When interstitial H near the interface of nitrided SiO2 on 4H-SiC(11-20) (2.1 Å into the amorphous SiO2 from interface 1, bonded to 1 N at charge +1, bonded to 1 Si at charge -1) is calculated with HSE06 hybrid DFT (remark: one site in one model; its rebonding leaves an atom further out short of a bond), the total spin magnetization in charge state 0 is 1 μB, the closest-neighbor bond length of the H atom, to Si, charge state 0 is 1.457 Å, the Q(H) from IAO analysis, charge state 0 is -0.18 e and the largest Hirshfeld-projected spin on any one atom, an C atom, charge state 0 is 0.61 μB. We ran HSE06 hybrid DFT on Sb substituting for S in free-standing monolayer 1T-ZrS₂ (remark: such sites, shapes and spins missed their lab check) and found that its total magnetic moment (spin only) in charge state 0 is 1 μB, its nearest-neighbor distance of the Sb atom (to Zr) in the 0 charge state is 2.97 Å, its net Bader charge of Sb in the 0 charge state is -0.59 e, its total magnetic moment (spin only) in charge state -1 is 0.0 μB, its nearest-neighbor distance of the Sb atom (to Zr) in the -1 charge state is 2.86 Å and its net Bader charge of Sb in the -1 charge state is -0.93 e. When Br (one atom) on suspended graphene containing a divacancy (at the transition state for passing through) is calculated with r²SCAN+rVV10 (remark: bonds of the sheet break open), the magnetic moment from the integrated net spin density is 1 μB. We ran HSE06 hybrid DFT on an N dangling bond (two Si back-bonds) with S at the N site, near the polar-face Si₃N₄/GaN interface (2.7 Å into the amorphous Si3N4 from interface 1, the Ga face, (0001), of GaN against Si3N4) (remark: one site in one model) and found that its total spin magnetization in charge state +1 is 1 μB, its closest-neighbor bond length of the S atom, to Si, charge state +1 is 2.095 Å, its Q(S) from IAO analysis, charge state +1 is -0.17 e and its largest Hirshfeld-projected spin on any one atom, an N atom, charge state +1 is 0.36 μB. We ran HSE06 hybrid DFT on free-standing hexagonal BN monolayer with one B atom replaced by Y (remark: such sites, shapes and spins missed their lab check) and found that its total magnetic moment (spin only) in charge state +1 is 1 μB, its nearest-neighbor distance of the Y atom (to N) in the +1 charge state is 2.07 Å, its net Bader charge of Y in the +1 charge state is 2.04 e, its total magnetic moment (spin only) in charge state 0 is 0.0 μB, its nearest-neighbor distance of the Y atom (to N) in the 0 charge state is 2.08 Å and its net Bader charge of Y in the 0 charge state is 1.99 e. When an As vacancy near the interface of Al₂O₃ on an As-terminated GaAs(001) surface (3.6 Å into the GaAs from interface 1, the upper As-terminated (001) face of GaAs against Al2O3, at a site bonded to 4 Ga) is calculated with HSE06 hybrid DFT (remark: one site in one model), the total spin magnetization in charge state +2 is 1 μB, the shortest Ga–Ga internuclear distance across the vacancy with defect charge q = +2 is 4.01 Å and the largest Hirshfeld-projected spin on any one atom, an Ga atom, charge state +2 is 0.37 μB. When a P vacancy near the Al₂O₃/In-terminated InP(001) interface (8.0 Å into the InP from interface 1, the upper cation-terminated (001) face of InP against Al2O3, at a site bonded to 4 In) is calculated with HSE06 hybrid DFT (remark: one site in one model), the total spin magnetization in charge state -1 is 0.00 μB and the shortest In–In internuclear distance across the vacancy with defect charge q = -1 is 3.07 Å. When near-interface H interstitial in the o-HfO₂(100)/a-Al₂O₃ stack (3.5 Å into the amorphous Al2O3 from interface 1, bonded to 1 O at charge +1, bonded to 2 Al at charge -1) is calculated with HSE06 hybrid DFT (remark: one site in one model), the total spin magnetization in charge state -1 is 0.00 μB, the closest-neighbor bond length of the H atom, to Al, charge state -1 is 1.699 Å and the Q(H) from IAO analysis, charge state -1 is -0.27 e. We ran HSE06 hybrid DFT on oxygen interstitial near the heterointerface of an amorphous Al₂O₃ film on amorphous In₃GaZn₂O₈ (5.0 Å into the amorphous Al2O3 from interface 2, bonded to 2 Al + 1 O at charge 0, bonded to 3 Al at charge -2) (remark: one site in one model; its depth differs with its charge) and found that its total spin magnetization in charge state -2 is 0.00 μB, its closest-neighbor bond length of the O atom, to Al, charge state -2 is 1.795 Å and its Q(O) from IAO analysis, charge state -2 is -0.90 e. When oxygen vacancy (V_O) in the vicinity of the Al₂O₃/In₀.₅Ga₀.₅As(110) interface (0.8 Å into the amorphous Al2O3 from interface 2, the lower (110) face of In0.5Ga0.5As against Al2O3, at a site bonded to 2 Al + 1 Ga) is calculated with HSE06 hybrid DFT (remark: one site in one model), the total spin magnetization in charge state -2 is 0.00 μB and the closest Al···Ga approach across the vacancy at charge state -2 is 2.50 Å. When a Si dangling bond (backed by two O and one Si) with Al in place of the Si near the interface of SiO2 on Si(001) (model 2) (0.9 Å into the amorphous SiO2 from interface 1) is calculated with HSE06 hybrid DFT (remark: one site in one model; the defect moves or rebonds away from this site), the total spin magnetization in charge state -1 is 1 μB, the closest-neighbor bond length of the Al atom, to O, charge state -1 is 1.734 Å, the Q(Al) from IAO analysis, charge state -1 is 1.15 e and the largest Hirshfeld-projected spin on any one atom, an Si atom, charge state -1 is 0.51 μB. When a-La₂O₃/a-HfO₂ interface with a nearby oxygen vacancy (1.3 Å into the amorphous HfO2 from interface 1, at a site bonded to 3 Hf + 1 La) is calculated with HSE06 hybrid DFT (remark: one site in one model), the total spin magnetization in charge state +1 is 1 μB, the closest Hf···La approach across the vacancy at charge state +1 is 3.43 Å and the largest Hirshfeld-projected spin on any one atom, an Hf atom, charge state +1 is 0.18 μB. We ran HSE06 hybrid DFT on an adatom of Pd on free-standing monolayer GaS (remark: such sites, shapes and spins missed their lab check) and found that its total magnetic moment (spin only) in charge state +1 is 1 μB, its nearest-neighbor distance of the Pd atom (to S) in the +1 charge state is 2.41 Å, its Δz of Pd above the outermost atomic plane (q = +1) is 1.65 Å, its net Bader charge of Pd in the +1 charge state is 0.45 e, its total magnetic moment (spin only) in charge state 0 is 0.0 μB and its nearest-neighbor distance of the Pd atom (to S) in the 0 charge state is 2.34 Å. We ran HSE06 hybrid DFT on indium interstitial near the heterointerface of an amorphous Al₂O₃ film on amorphous InGa₃Zn₂O₈ (2.8 Å into the amorphous InGa3Zn2O8 from interface 1, bonded to 6 O at charge +3, bonded to 1 Ga + 3 O at charge +1) (remark: one site in one model) and found that its total spin magnetization in charge state +3 is 0.00 μB, its closest-neighbor bond length of the In atom, to O, charge state +3 is 2.063 Å and its Q(In) from IAO analysis, charge state +3 is 1.22 e. We ran HSE06 hybrid DFT on an O vacancy with 2 N in place of 2 O beside it near the interface of orthorhombic Hf0.5Zr0.5O2(100) on amorphous SiO2 (0.7 Å into the orthorhombic Hf0.5Zr0.5O2 from interface 1) (remark: one site in one model; involves a charge at which two N have bonded as N2 or its anion) and found that its total spin magnetization in charge state +5 is 1 μB and its largest Hirshfeld-projected spin on any one atom, an N atom, charge state +5 is 0.39 μB. We ran HSE06 hybrid DFT on an O-vacancy–F complex near the SiO₂/Si₀.₇₅Ge₀.₂₅(110) interface (Si₀.₇₅Ge₀.₂₅ strained to Si) (0.3 Å into the amorphous SiO2 from interface 1) (remark: one site in one model) and found that its total spin magnetization in charge state +1 is 0.00 μB, its closest-neighbor bond length of the F atom, to Si, charge state +1 is 1.704 Å and its Q(F) from IAO analysis, charge state +1 is -0.46 e.